Task: estimate the LDA result for MnRh3B2C2 in P-6m2.
Answer: electronic density of states near the Fermi level (within about 0.2 eV) 0.288 states/eV per atom

Q: What does revPBE give for NbCo₂Ga in P4/mmm?
A: The electronic density of states near the Fermi level (within about 0.2 eV) is 0.763 states/eV per atom and the Fermi-surface average of vF is 3.696 10⁵ m/s.

Q: What does r²SCAN give for bcc copper?
A: The electronic density of states near the Fermi level (within about 0.2 eV) is 0.295 states/eV per atom, the Fermi-surface average of vF is 11.28 10⁵ m/s and the energy relative to fcc is 31.23 meV/atom.

Task: estimate the PBE result for W₆GaAl in Pm3̄.
Answer: electronic density of states near the Fermi level (within about 0.2 eV) 0.392 states/eV per atom

Task: estimate the PBE result for PtNiAl₂ in P4/mmm (+2.25% shear, axes [010] and [001]).
Answer: electronic density of states near the Fermi level (within about 0.2 eV) 0.383 states/eV per atom and Fermi-surface average of vF 7.545 10⁵ m/s

Task: estimate the WC result for TiTaNbN₃ in Imm2 (uniaxial [010] strain of +1%).
Answer: electronic density of states near the Fermi level (within about 0.2 eV) 0.408 states/eV per atom

Task: estimate the PBE result for Cu3Au-type MnPd₃.
Answer: electronic density of states near the Fermi level (within about 0.2 eV) 0.952 states/eV per atom, Fermi-surface average of vF 3.430 10⁵ m/s, spin polarization P close to the Fermi level -14.88 % and highest spin magnetic moment among all atomic sites 3.926 μB
Measurements on MnPd3 (long-period Cu3Au-type superlattice, I4/mmm) find an ordered moment of 4.1 μB (powder, for Mn, neutron diffraction).

Q: What does r2SCAN+SOC give for TaNbW₂ in P2/m?
A: The electronic density of states near the Fermi level (within about 0.2 eV) is 0.686 states/eV per atom and the Fermi-surface average of vF is 5.690 10⁵ m/s.

Q: What does r²SCAN give for ZrTa₄C₅ in R3̄m?
A: The electronic density of states near the Fermi level (within about 0.2 eV) is 0.268 states/eV per atom.

Q: What does PBEsol+D3 give for Sn₃CGe₂ in I4̄m2 (+2.25% equibiaxial strain in (001))?
A: The electronic density of states near the Fermi level (within about 0.2 eV) is 0.193 states/eV per atom.

Q: What does PBEsol give for Li₂VOsO₆ in R3 (lattice fixed to that of Li₂NbOsO₆)?
A: The electronic density of states near the Fermi level (within about 0.2 eV) is 0.530 states/eV per atom.

Q: What does rev-vdW-DF2 give for Pb2SiC in Pmm2 (-3.6% uniaxial strain along [001])?
A: The electronic density of states near the Fermi level (within about 0.2 eV) is 0.352 states/eV per atom, the Fermi-surface average of vF is 8.911 10⁵ m/s and the stress along the uniaxial loading direction (positive for tension) is -1.588 GPa.

Q: What does TPSS give for B1-MoN in Fm-3m?
A: The electronic density of states near the Fermi level (within about 0.2 eV) is 0.854 states/eV per atom, the Fermi-surface average of vF is 5.891 10⁵ m/s and the energy relative to the P63mc phase is 396.9 meV/atom.

Task: estimate the LDA result for SnReS2Se2 in P3m1.
Answer: electronic density of states near the Fermi level (within about 0.2 eV) 0.491 states/eV per atom

Q: What does PBE give for a sheet of TaWSe4 (+2% uniaxial strain in its plane, at right angles to a shortest lattice vector)?
A: The electronic density of states near the Fermi level (within about 0.2 eV) is 0.525 states/eV per atom, the energy difference ΔE with respect to the unstrained lattice is 3.616 meV/atom and the uniaxial stress (tension positive) is 1.795 N/m.

Q: What does PBEsol give for Co₆ZnGeC₂ in P4/mmm (+1.6% equibiaxial strain in (001)) (remark: doubtful)?
A: The electronic density of states near the Fermi level (within about 0.2 eV) is 0.616 states/eV per atom.

Q: What does r²SCAN give for NbW₃Mo₂ in Amm2 (uniaxial [010] strain of +2.25%) (remark: doubtful: the k-mesh, or the interpolation on it, may be too coarse)?
A: The electronic density of states near the Fermi level (within about 0.2 eV) is 0.412 states/eV per atom.

Task: estimate the PBE result for Ca₂HgSb in Fm3̄m (+1% equibiaxial strain in (111)).
Answer: electronic density of states near the Fermi level (within about 0.2 eV) 0.764 states/eV per atom and Fermi-surface average of vF 5.557 10⁵ m/s

Task: estimate the PBE result for hcp elemental silver (+1.5% equibiaxial strain in (0001)).
Answer: electronic density of states near the Fermi level (within about 0.2 eV) 0.288 states/eV per atom and Fermi-surface average of vF 12.93 10⁵ m/s

Q: What does PBEsol give for NiAs-type IrSn (uniaxial [11̄00] strain of +3%)?
A: The electronic density of states near the Fermi level (within about 0.2 eV) is 0.437 states/eV per atom and the Fermi-surface average of vF is 7.063 10⁵ m/s.

Task: estimate the PBE result for CaZrGe₂Si₂ in Imm2 (remark: doubtful).
Answer: electronic density of states near the Fermi level (within about 0.2 eV) 0.444 states/eV per atom

Task: estimate the LDA result for CoPbH₃ in Cmcm.
Answer: electronic density of states near the Fermi level (within about 0.2 eV) 0.463 states/eV per atom

Task: estimate the r2SCAN+rVV10 result for ZrAg₅ in F4̄3m.
Answer: electronic density of states near the Fermi level (within about 0.2 eV) 0.594 states/eV per atom

Q: What does LDA give for VMoN2 in P-6m2?
A: The electronic density of states near the Fermi level (within about 0.2 eV) is 0.376 states/eV per atom and the Fermi-surface average of vF is 3.856 10⁵ m/s.

Task: estimate the PBE result for RuNbO₄ in I4̄m2.
Answer: electronic density of states near the Fermi level (within about 0.2 eV) 0.548 states/eV per atom

Q: What does PBEsol give for Fe₃CoPtNi in P4mm?
A: The electronic density of states near the Fermi level (within about 0.2 eV) is 0.965 states/eV per atom, the spin polarization P close to the Fermi level is -63.44 % and the highest spin magnetic moment among all atomic sites is 2.758 μB.

Q: What does PBE give for CdHg₃S₃Te in Pmm2?
A: The electronic density of states near the Fermi level (within about 0.2 eV) is 0.366 states/eV per atom.

Task: estimate the AM05 result for rock-salt AgF in Fm-3m (+1% biaxial strain in the (110) plane, other dimensions held) (remark: doubtful).
Answer: electronic density of states near the Fermi level (within about 0.2 eV) 0.182 states/eV per atom

Task: estimate the LAK result for TiWCP in P-6m2.
Answer: electronic density of states near the Fermi level (within about 0.2 eV) 0.389 states/eV per atom

Task: estimate the AM05 result for L12 Ni3Fe in Pm-3m (+2.4% biaxial strain in the (001) plane, other dimensions held).
Answer: electronic density of states near the Fermi level (within about 0.2 eV) 0.747 states/eV per atom, Fermi-surface average of vF 3.221 10⁵ m/s, spin polarization P close to the Fermi level -59.33 % and highest spin magnetic moment among all atomic sites 2.819 μB
Measurements on unstrained Fe0.25Ni0.75 (Pm-3m) find an ordered moment of 3.1 μB (single crystal, for Fe, 300 K, atomically ordered, neutron scattering).

Task: estimate the rev-vdW-DF2 result for Ge₂Ga₂Te₅ in P3̄m1.
Answer: electronic density of states near the Fermi level (within about 0.2 eV) 0.383 states/eV per atom

Task: estimate the revPBE result for Ru₃Ga₄ in C2/m ((100) plane strained biaxially by +1%, remaining dimensions unchanged).
Answer: electronic density of states near the Fermi level (within about 0.2 eV) 0.768 states/eV per atom